[scalar-relativistic Hartree-Fock] isolated neutral Mn–Ba diatomic system, lowest electronic state found, relative to the separated-atom limit (remark: not checked against measurements): interaction energy at a separation of 0.7 Å = 669.1 eV, interaction energy at a separation of 0.8 Å = 418.2 eV, interaction energy at a separation of 0.9 Å = 262.0 eV, interaction energy at a separation of 1 Å = 165.7 eV, interaction energy at a separation of 1.1 Å = 108.6 eV, interaction energy at a separation of 1.2 Å = 73.79 eV
[scalar-relativistic ωB97M-V] isolated neutral P–Co diatomic system, lowest electronic state found, relative to the separated-atom limit (remark: not checked against measurements): interaction energy at a separation of 1.1 Å = 32.92 eV, interaction energy at a separation of 1.2 Å = 20.21 eV, interaction energy at a separation of 1.3 Å = 11.81 eV, interaction energy at a separation of 1.4 Å = 6.481 eV, interaction energy at a separation of 1.5 Å = 3.144 eV, interaction energy at a separation of 1.6 Å = 0.936 eV
[scalar-relativistic MP2] isolated neutral Kr–Os diatomic system, lowest electronic state found, relative to the separated-atom limit (remark: not checked against measurements; lacks spin-orbit coupling, which matters here): interaction energy at a separation of 1.8 Å = 7.291 eV, interaction energy at a separation of 2.2 Å = 1.784 eV, interaction energy at a separation of 2.4 Å = 0.919 eV, interaction energy at a separation of 2.6 Å = 0.532 eV, interaction energy at a separation of 2.8 Å = 0.324 eV, interaction energy at a separation of 3 Å = 0.186 eV
[scalar-relativistic ωB97M-V] isolated neutral He–Re diatomic system, lowest electronic state found, relative to the separated-atom limit (remark: not checked against measurements): interaction energy at a separation of 0.35 Å = 681.8 eV, interaction energy at a separation of 0.4 Å = 482.5 eV, interaction energy at a separation of 0.45 Å = 348.2 eV, interaction energy at a separation of 0.5 Å = 255.2 eV
[scalar-relativistic ωB97M-V] isolated neutral Xe–La diatomic system, lowest electronic state found, relative to the separated-atom limit (remark: not checked against measurements): interaction energy at a separation of 0.35 Å = 10745.9 eV, interaction energy at a separation of 0.4 Å = 7419.0 eV, interaction energy at a separation of 0.45 Å = 5300.3 eV, interaction energy at a separation of 0.5 Å = 3821.8 eV, interaction energy at a separation of 0.6 Å = 2093.7 eV, interaction energy at a separation of 0.7 Å = 1276.4 eV
[scalar-relativistic ωB97M-V] an isolated pair of neutral Ne and Tc atoms, lowest electronic state found, relative to the separate atoms (remark: not checked against measurements): interaction energy at a separation of 1.1 Å = 45.48 eV, interaction energy at a separation of 1.2 Å = 30.14 eV, interaction energy at a separation of 1.3 Å = 19.60 eV, interaction energy at a separation of 1.4 Å = 12.85 eV, interaction energy at a separation of 1.5 Å = 8.576 eV, interaction energy at a separation of 1.6 Å = 5.861 eV
[scalar-relativistic ωB97M-V] an isolated pair of neutral Cl and Ti atoms, lowest electronic state found, relative to the separate atoms (remark: not checked against measurements): interaction energy at a separation of 0.5 Å = 822.7 eV, interaction energy at a separation of 0.6 Å = 493.8 eV, interaction energy at a separation of 0.7 Å = 311.8 eV, interaction energy at a separation of 0.8 Å = 191.7 eV, interaction energy at a separation of 0.9 Å = 116.9 eV, interaction energy at a separation of 1 Å = 74.18 eV
[scalar-relativistic PBE0] isolated neutral Sc–Y diatomic system, lowest electronic state found, relative to the separated-atom limit (remark: not checked against measurements): interaction energy at a separation of 0.6 Å = 834.2 eV, interaction energy at a separation of 0.7 Å = 511.3 eV, interaction energy at a separation of 0.8 Å = 319.6 eV, interaction energy at a separation of 0.9 Å = 200.4 eV, interaction energy at a separation of 1 Å = 129.5 eV, interaction energy at a separation of 1.1 Å = 84.75 eV